DFT results

Crystal & Case & Method & Remark & Isotropic ¹¹⁵In hyperfine coupling [MHz] & Principal ¹¹⁵In hyperfine value (smallest in size) [MHz] & Principal ¹¹⁵In hyperfine value (middle in size) [MHz] & Principal ¹¹⁵In hyperfine value (largest in size) [MHz] \\
\hline
low-density non-crystalline InGaZnO4 (mass density 5.24 g/cm³) & In atom (neighbours O at 2.11, 2.14, 2.16, 2.17, 2.25 and 2.30 Å; nearest metal Zn at 3.06 Å; 2.96 Å from the defect) at interstitial H (charge 0; as H on metal; nearest metals Zn at 1.8 Å, In at 2.7 Å, In at 3.0 Å, Zn at 3.4 Å and Zn at 3.5 Å) & r²SCAN & a learned potential made the glass; this method's Ga and In couplings were 30 to 70% too small in two measured radicals; the isotropic part lacks core polarization; this form is never the stable one in HSE06 & -32.6 & -31.3 & -32.3 & -34.3 \\